Computed values

## Ba2ZnSb2 in Ibam, no. 72, Sb monovacancy
the study of a defect in HSE06 (with r²SCAN+rVV10's lattice and size correction) results
distance of the Sb vacancy's deepest level from a band edge, by HSE06: 0.11 eV